| compound | case | theory | remark | result |
|---|---|---|---|---|
| wurtzite BeO | O vacancy paired with a F-on-O substitution, charge -1, atom: O with 3 Be at 1.57 to 1.58 Å, 2.6 Å from the defect | r2SCAN ΔSCF | such values missed their lab check | O 1s core-level shift (CLS) referenced to the ideal bulk crystal -1.70 eV; O 1s BE shift due to initial-state effects, relative to the perfect lattice -1.68 eV; ΔE_B(O 1s) due to final-state effects (vs. the pristine host) -0.02 eV |
| hydroxyl-terminated wurtzite ZnO(0001) with bridging OH at a surface density of 5.6 nm⁻² | O atom (in C3H7O; bonded to C, and to Zn of the surface; accepting 2 H bonds from O) of reacted iPrOH (split into C3H7O (on Zn) and H (on O)), surface coverage 0.92 nm⁻² | PBEsol ΔSCF on r2SCAN+rVV10 geometries | not checked against measurements; the slab has an unscreened polarization field; other products may be lower | ΔBE of O 1s with respect to O bonded to H and C in isolated gas-phase iPrOH -4.47 eV |
| monoclinic HfO2 | Ta-on-Hf substitution paired with a Ba-on-Hf substitution, charge -1, atom: O with 1 Ta at 1.93 Å, 1 Hf at 1.97 Å, 1 O at 2.32 Å and 1 Ba at 2.36 Å, 1.9 Å from the defect | PBEsol ΔSCF on r2SCAN geometries | such values missed their lab check | O 1s core-level shift relative to the same site in the perfect crystal -0.21 eV; O 1s core-level shift with respect to the site-averaged pristine bulk value -0.45 eV |
| Ga-Zn-O in the amorphous phase (Ga:Zn at. ratio 1:5) | O atom (of a hydroxyl; neighbours Zn at 2.16 Å (which has 4 O), Zn at 2.19 Å (4 O), Zn at 2.19 Å (4 O); H at 0.974 Å; 0.97 Å from the defect) at interstitial H (charge -1; as a hydroxyl; nearest metals Zn at 2.3 Å, Zn at 2.5 Å, Zn at 2.8 Å, Zn at 3.0 Å and Zn at 3.4 Å) | LAK ΔSCF on r2SCAN geometries | a learned potential made the glass; metals trap two of the electrons, and in HSE06 such forms are almost never as stable as charge +1; includes a lasting rearrangement of the glass; without the cell's charged background, about 0.2 eV higher per unit of positive charge | XPS chemical shift ΔE_b of the O 1s level relative to its mean in the defect-free film 1.11 eV |